{"formula": "ScHf2NbO8", "sg": "I-4", "case": "neutral Hf vacancy (4-fold site), 24-atom cell, from the pure elements", "xc": "GGA-PBEsol", "E_f [eV]": 16.39}
{"formula": "NbCoP", "sg": "P31m, No. 157", "case": "neutral Nb vacancy (V_Nb), 27-atom cell, from the pure elements", "xc": "r²SCAN+rVV10", "E_f [eV]": 1.67}
{"formula": "La3Rh2Pt7", "sg": "C2/m, No. 12", "case": "neutral Pt vacancy (V_Pt) (6-fold site), 36-atom cell, from the pure elements", "xc": "HSE", "remark": "doubtful: it includes the strain energy of another functional's geometry", "E_f [eV]": 2.33}
{"formula": "In2Ga3AlSb6", "sg": "Pm", "case": "neutral Ga vacancy (site 2 of 3), 24-atom cell, from the pure elements", "xc": "LDA", "remark": "doubtful: it includes the strain energy of another functional's geometry", "E_f [eV]": 2.28}
{"formula": "ScZr4", "sg": "C2/m", "case": "neutral Sc-on-Zr antisite, 30-atom cell, Sc-rich", "xc": "r²SCAN", "E_f [eV]": 0.02}
{"formula": "NiZn2Al6", "sg": "P31m, No. 157", "case": "neutral Zn vacancy (V_Zn), 27-atom cell, from the pure elements", "xc": "r²SCAN+rVV10", "E_f [eV]": 1.12}
{"formula": "Zn6S5Se", "sg": "C2", "case": "neutral Se interstitial, 36-atom cell, from the pure elements", "xc": "HSE", "E_f [eV]": 2.72}
{"formula": "La2PoH4", "sg": "R-3m, No. 166", "case": "neutral H vacancy (V_H) (6-fold site), 49-atom cell, from the pure elements", "xc": "r²SCAN", "E_f [eV]": 1.06}
{"formula": "Sr2Zr2Sb2OF2", "sg": "I4/mmm, No. 139", "case": "neutral native F interstitial (F_i), 36-atom cell, from the pure elements", "xc": "HSE", "remark": "doubtful: it includes the strain energy of another functional's geometry", "E_f [eV]": -3.18}
{"formula": "CdZn2O3", "sg": "Pm, No. 6", "case": "neutral Cd vacancy (V_Cd) (site 1 of 2), 24-atom cell, from the pure elements", "xc": "mBEEF", "remark": "doubtful: it includes the strain energy of another functional's geometry", "E_f [eV]": 4.59}
{"formula": "Ti4SnBiN2", "sg": "P-6m2, No. 187", "case": "neutral Bi vacancy (V_Bi), 32-atom cell, from the pure elements", "xc": "r²SCAN", "remark": "doubtful", "E_f [eV]": 0.48}
{"formula": "Ti5GeSi2", "sg": "Ama2, No. 40", "case": "neutral Ge vacancy (V_Ge), 32-atom cell, from the pure elements", "xc": "GGA-PBEsol", "E_f [eV]": 4.10}
{"formula": "Ba2AuTe2F2", "sg": "P-4m2, No. 115", "case": "neutral Ba vacancy (V_Ba), 28-atom cell, from the pure elements", "xc": "r²SCAN", "E_f [eV]": 6.06}
{"formula": "ordered TiCoCuGa0.5Al0.5", "sg": "P-4m2, No. 115", "case": "neutral Ti vacancy (V_Ti) (site 2 of 2), 32-atom cell, from the pure elements", "xc": "r²SCAN", "E_f [eV]": 1.35}
{"formula": "YSiO", "sg": "R-3m, No. 166", "case": "neutral N in an interstitial position (N_i), 24-atom cell, from the pure elements", "xc": "MACE-MPA-0+D3(BJ) (machine-learned potential)", "E_f [eV]": 0.07}
{"formula": "ordered BaIn0.5Ga1.5", "sg": "Fmmm, No. 69", "case": "neutral In-on-Ga antisite defect (In_Ga) (site 1 of 2), 24-atom cell, from the pure elements", "xc": "HSE", "remark": "doubtful: it includes the strain energy of another functional's geometry", "E_f [eV]": 0.13}